Computed values

Calculations on vanadium on W's site in free-standing monolayer WSe2 (2H) under 2% biaxial tension with HSE06 yield a most stable charge with Fermi level in mid gap of -1 e, a highest stable charge of 0.00 e and a lowest stable charge of -1 e.
With HSE06, we obtain for a freestanding 2H-phase MoS₂ monolayer with one Mo atom replaced by Re under 2% in-plane biaxial compression (remark: a charge is only barely stable) a most stable charge with Fermi level in mid gap of 1 e, a highest stable charge of 1 e and a lowest stable charge of -1 e.
Calculations on substitutional Cr–Te vacancy complex, with Cr at the Mo site, in freestanding monolayer 2H-MoTe₂ with HSE06 yield a most stable charge with Fermi level in mid gap of 0.00 e, a highest stable charge of 1 e and a lowest stable charge of -2 e.
Calculations on W on S's site beside a vacancy of S across the layer in free-standing monolayer 2H-WS₂ with dielectric-dependent range-separated hybrid r²SCAN yield a most stable charge with Fermi level in mid gap of 0.00 e, a highest stable charge of 1 e and a lowest stable charge of -1 e.
Calculations on substrate-free 1L 2H-MoSe₂ with one Ag adatom with rev-vdW-DF2 yield a most stable charge with Fermi level in mid gap of 0.00 e.
Calculations on OH on Se's site in free-standing monolayer GaSe with HSE06 yield a most stable charge with Fermi level in mid gap of 1 e, a highest stable charge of 1 e and a lowest stable charge of -1 e.